{"formula": "germanium-silicon-selenium glass (30 at.% Ge, 30 at.% Si and 40 at.% Se)", "xc": "r2SCAN with HSE06's shift", "remark": "a learned potential made the glass; this method failed a lab check: Tauc gap, between like materials", "calculated E_g (Tauc) [eV]": 1.223}